Task: estimate the DFT (r2SCAN) result for TiTa2Mo (space group Fm-3m).
Answer: average volume per atom 17.0 Å3/atom

Task: estimate the DFT (PBEsol) result for ordered ZnInAsSe0.5S0.5 (space group Pm) (under +2.25% shear between [100] and [010]).
Answer: strain energy 0.589 meV atom⁻¹ and τ_shear 0.350 GPa